Q: What does HSE06 on r²SCAN geometries give for an O atom (bonded to 1 In, 1 Ga and 2 Zn at 1.82 to 2.17 Å) in amorphous InGaZnO_x (In/Ga/Zn molar ratio 1/3/2) (pristine structure from quench run 2) (remark: such values missed their lab check; a learned potential made the glass)?
A: The nuclear quadrupole coupling constant C_Q of ¹⁷O is -3.30 MHz.

Task: estimate the HSE06 on r²SCAN geometries result for an O atom (bonded to 3 In; to 4 In without the defect; 2.87 Å from the defect) at an O vacancy (charge 0; the missing O was bonded to 2 In and 2 Zn; nearest metals Zn at 1.6 Å, In at 2.0 Å, Zn at 2.2 Å, In at 2.6 Å and Zn at 2.7 Å) in non-crystalline In-Zn oxide of metal composition In:Zn = 1:3 (remark: such values missed their lab check; a learned potential made the glass; it may ionize in a larger cell).
Answer: nuclear quadrupole coupling constant C_Q of ¹⁷O 4.66 MHz

Task: estimate the HSE06 on r²SCAN geometries result for an O atom (bonded to 1 In and 3 Zn at 1.93 to 2.24 Å) in amorphous In-Zn oxide (In:Zn = 1:1) (defect-free, quenched sample 2) (remark: such values missed their lab check; a learned potential made the glass).
Answer: nuclear quadrupole coupling constant C_Q of ¹⁷O 1.64 MHz

Task: estimate the r2SCAN meta-GGA result for an O atom (bonded to 2 In and 2 Zn; 3.79 Å from the defect) at interstitial H (charge -1; as H on metal; nearest metals Zn at 1.7 Å, In at 1.8 Å, Zn at 2.8 Å, In at 2.8 Å and Ga at 2.9 Å) in amorphous InGaZnO4 (remark: such values missed their lab check; a learned potential made the glass; usually not the lowest form at this charge).
Answer: nuclear quadrupole coupling constant C_Q of ¹⁷O 3.72 MHz and EFG asymmetry parameter η 0.20

Q: What does HSE06 on r²SCAN geometries give for an O atom (bonded to 1 In and 3 Zn; 3.57 Å from the defect) at an O vacancy (charge 0; the missing O was bonded to 1 In and 2 Zn; nearest metals In at 1.7 Å, Zn at 1.7 Å, Zn at 2.6 Å, In at 3.5 Å and In at 3.6 Å) in non-crystalline In-Zn oxide of metal composition In:Zn = 5:1 (remark: such values missed their lab check; a learned potential made the glass)?
A: The nuclear quadrupole coupling constant C_Q of ¹⁷O is -3.20 MHz.

Task: estimate the r2SCAN meta-GGA result for an O atom (bonded to 2 In and 1 Ga at 1.87 to 2.19 Å) in amorphous InGaZnO_x (In/Ga/Zn molar ratio 2/1/1) (pristine structure from quench run 2) (remark: such values missed their lab check; a learned potential made the glass).
Answer: nuclear quadrupole coupling constant C_Q of ¹⁷O 5.43 MHz and EFG asymmetry parameter η 0.46

Task: estimate the HSE06 on r²SCAN geometries result for an O atom (bonded to 1 In, 1 Ga and 2 Zn; 2.79 Å from the defect) at an O vacancy holding one H (charge -1; as H on metal; the missing O was bonded to 1 In, 1 Ga and 1 Zn; nearest metals Ga at 1.9 Å, Zn at 1.9 Å, In at 2.2 Å, In at 3.5 Å and Ga at 3.5 Å) in amorphous In-Ga-Zn oxide (In:Ga:Zn = 2:1:2) (remark: such values missed their lab check; a learned potential made the glass; it may ionize in a larger cell; metals trap two of the electrons, and in HSE06 such forms are almost never as stable as charge +1).
Answer: nuclear quadrupole coupling constant C_Q of ¹⁷O 3.65 MHz

Task: estimate the HSE06 on r²SCAN geometries result for an O atom (bonded to 2 In and 2 Zn; 3.74 Å from the defect) at an O vacancy holding one H (charge +1; as H on metal; the missing O was bonded to 2 In, 1 Ga and 1 Zn; nearest metals In at 2.1 Å, Zn at 2.2 Å, In at 2.2 Å, Ga at 2.4 Å and In at 3.6 Å) in amorphous In-Ga-Zn oxide (In:Ga:Zn = 10:1:1) (remark: such values missed their lab check; a learned potential made the glass).
Answer: nuclear quadrupole coupling constant C_Q of ¹⁷O 2.95 MHz

Q: What does r2SCAN meta-GGA give for an O atom (neighbours Ga at 1.81 Å (which has 4 O), Zn at 1.90 Å (4 O), Zn at 1.91 Å (4 O); 3.33 Å from the defect) at an O vacancy holding one H (charge +1; as H on metal; the missing O was bonded to 3 In and 1 Zn; nearest metals In at 1.9 Å, Zn at 2.0 Å, In at 2.5 Å, In at 3.1 Å and Zn at 3.5 Å) in amorphous In-Ga-Zn oxide (In:Ga:Zn = 4:2:3) (remark: such values missed their lab check; a learned potential made the glass)?
A: The nuclear quadrupole coupling constant C_Q of ¹⁷O is 4.67 MHz and the EFG asymmetry parameter η is 0.80.

Task: estimate the r²SCAN with semicore states result for an O atom (bonded to 1 In, 1 Ga and 2 Zn at 1.86 to 2.35 Å) (the lower in coupling of 2 such) in amorphous In-Ga-Zn oxide (In:Ga:Zn = 5:1:3) (defect-free, quenched sample 1) (remark: such values missed their lab check; a learned potential made the glass).
Answer: nuclear quadrupole coupling constant C_Q of ¹⁷O -1.41 MHz

Task: estimate the r2SCAN meta-GGA result for an O atom (bonded to 1 In and 3 Zn at 1.96 to 2.14 Å) in amorphous InGaZnO_x (In/Ga/Zn molar ratio 3/1/2) (pristine structure from quench run 4) (remark: such values missed their lab check; a learned potential made the glass).
Answer: nuclear quadrupole coupling constant C_Q of ¹⁷O 3.37 MHz and EFG asymmetry parameter η 0.81

Task: estimate the LAK on r²SCAN geometries result for an O atom (bonded to 3 Ga; 3.35 Å from the defect) at interstitial H (charge +1; as a hydroxyl; nearest metals Ga at 2.5 Å, Ga at 2.5 Å, Ga at 2.7 Å, Ga at 2.8 Å and Ga at 3.1 Å) in non-crystalline In-Ga oxide of metal composition In:Ga = 1:5 (remark: such values missed their lab check; a learned potential made the glass).
Answer: nuclear quadrupole coupling constant C_Q of ¹⁷O 4.24 MHz

Task: estimate the r²SCAN with semicore states result for an O atom (bonded to 1 In and 2 Ga at 1.87 to 2.06 Å) in non-crystalline In-Ga oxide of metal composition In:Ga = 1:2 (pristine structure from quench run 1) (remark: such values missed their lab check; a learned potential made the glass).
Answer: nuclear quadrupole coupling constant C_Q of ¹⁷O 4.50 MHz

Q: What does r2SCAN meta-GGA give for an O atom (bonded to 3 In and 1 Zn; 2.84 Å from the defect) at an O vacancy holding two H (charge +2; as one H on metal and a hydroxyl; the missing O was bonded to 4 In; nearest metals In at 2.1 Å, In at 2.2 Å, In at 2.7 Å, In at 3.1 Å and In at 3.5 Å) in amorphous In-Zn oxide (In:Zn = 2:1) (remark: such values missed their lab check; a learned potential made the glass; the sign means little, as η is near 1)?
A: The nuclear quadrupole coupling constant C_Q of ¹⁷O is -3.37 MHz and the EFG asymmetry parameter η is 1.

Task: estimate the r2SCAN meta-GGA result for an O atom (bonded to 2 In and 2 Ga at 1.99 to 2.22 Å) in amorphous In-Ga oxide (In:Ga = 3:1) (defect-free, quenched sample 1) (remark: such values missed their lab check; a learned potential made the glass).
Answer: nuclear quadrupole coupling constant C_Q of ¹⁷O 2.22 MHz and EFG asymmetry parameter η 0.77